H-terminated Si$_{0.5}$Ge$_{0.5}$(100)-(2×1), one H per dimer atom, with added O at 19.6 nm⁻², recoil ejection of SiO from the surface, kick along the outward normal to the group SiO as a whole with ligands that it shared with its neighbours, which has 2 Si-O, 1 Si-Ge and 1 O-Si bonds to the surface and whose Si lies 4.75 Å below the highest atom, 1.22 nm² cell at 0 K, one trajectory after a recoil of 16.37 eV by r²SCAN molecular dynamics (remark: may be off, as the trajectory didn't conserve energy well) -> pull-back force on SiO at 121.59 fs -0.04 eV/Å, pull-back force on SiO at 154.59 fs 0.28 eV/Å, pull-back force on SiO at 192.09 fs 0.02 eV/Å, pull-back force on SiO at 229.59 fs -0.02 eV/Å, pull-back force on SiO at 265.59 fs -0.02 eV/Å
amorphous In-Ga-Zn oxide (In:Ga:Zn = 2:1:3), O atom (bonded to 1 In and 3 Zn; 2.94 Å from the defect) at two interstitial H from a split H2 (charge 0; as one H on metal and a hydroxyl; the metals nearest to either H are Zn at 1.7 Å, Zn at 1.8 Å, Zn at 2.2 Å, In at 2.6 Å and In at 2.8 Å) by HSE06 on r²SCAN geometries (remark: such values missed their lab check; a learned potential made the glass) -> ¹⁷O C_Q -1.42 MHz